First-principles data

With DFT (PBEsol), we obtain for β-Ti3Au(110) surface [Pm-3n] a work function φ of 4.14 eV. With r2SCAN meta-GGA, we obtain for Th3Pd2Ge4(001) surface [C2/m] a work function φ of 3.81 eV. Calculations on Mg3NbRh4(112) surface [Pmmm] with r2SCAN meta-GGA yield a work function φ of 4.36 eV. Calculations on B2 TiOs(110) surface [Pm-3m] with r2SCAN meta-GGA yield a work function φ of 4.72 eV. With r2SCAN meta-GGA, we obtain for half-Heusler MgCuBi(100) surface a work function φ of 4.04 eV. Calculations on YZr4N4(110) surface [I4/m] with r2SCAN meta-GGA yield a work function φ of 2.52 eV. With r2SCAN meta-GGA, we obtain for La2Ru(001) surface [Pnma] a work function φ of 2.49 eV. Calculations on the (101) surface of Zr2Mo2C3 [C2/m] with r2SCAN meta-GGA yield a work function φ of 3.71 eV. Calculations on SrPd2Bi2(013) surface [P2_1/m] with r2SCAN meta-GGA yield a work function φ of 3.85 eV. With r2SCAN meta-GGA, we obtain for V8Co(211) surface [I4/mmm] a work function φ of 4.07 eV. With r2SCAN meta-GGA, we obtain for Ca2Zn3Pb6(021) surface [Cmcm] a work function φ of 3.79 eV. Calculations on V3Ru4Si(12-38) surface [R-3m] with r2SCAN meta-GGA yield a work function φ of 4.21 eV. Calculations on the (210) surface of IrO2 [P42/mnm] with r2SCAN meta-GGA yield a work function φ of 5.73 eV. With r2SCAN meta-GGA, we obtain for SrNbO3(100) surface [Pnma] a work function φ of 2.77 eV. With r2SCAN meta-GGA, we obtain for Ta2CoB2(013) surface [Immm] a work function φ of 4.60 eV. Calculations on LaPt2GaSi(211) surface [P4/nmm] with r2SCAN meta-GGA yield a work function φ of 3.65 eV. With r2SCAN meta-GGA, we obtain for ZrMoN2(212) surface [Pnma] a work function φ of 3.41 eV. Calculations on the (100) surface of Hf4NiGa [P4/mcc] with r2SCAN meta-GGA yield a work function φ of 4.22 eV. With r2SCAN+rVV10, we obtain for the (105) surface of NdPt2In7 [I4/mmm] a work function φ of 4.08 eV. With r2SCAN meta-GGA, we obtain for CuAl2-type Ta2Ni(332) surface [I4/mcm] (ISPIN = 1) a work function φ of 4.32 eV. Calculations on Ni4Au2Si7(100) surface [C2/m] (ISPIN = 1) with r2SCAN meta-GGA yield a work function φ of 4.87 eV. Calculations on Sc3Cu2Ga(01-11) surface [P-3m1] with r2SCAN meta-GGA yield a work function φ of 3.11 eV. Calculations on the (010) surface of TiV5 [C2/m] with r2SCAN meta-GGA yield a work function φ of 4.18 eV. With r2SCAN meta-GGA, we obtain for Fe3Co4(105) surface [I4/mmm] a work function φ of 4.57 eV. With r2SCAN meta-GGA, we obtain for SrPd3P2(11-2) surface [C2/m] a work function φ of 3.76 eV. With r2SCAN meta-GGA, we obtain for Fe3Rh(114) surface [P4/mmm] a work function φ of 4.15 eV. With r2SCAN meta-GGA, we obtain for ordered ScSe0.25S0.75(201) surface [Cmmm] a work function φ of 2.73 eV. Calculations on the (101) surface of HfTi5N5 [C2/m] with r2SCAN meta-GGA yield a work function φ of 2.81 eV. With r2SCAN meta-GGA, we obtain for Ba2Rh3Sn5(010) surface [Ibam] a work function φ of 3.39 eV. Calculations on CoNb4S8(0001) surface [P6_3/mmc] with r2SCAN+rVV10 yield a work function φ of 5.03 eV. With DFT (PBEsol), we obtain for ZrNb2C2(11-1) surface [C2/c] a work function φ of 3.25 eV. Calculations on Th2Cu2Sn(041) surface [Cmmm] with r2SCAN+rVV10 yield a work function φ of 3.45 eV.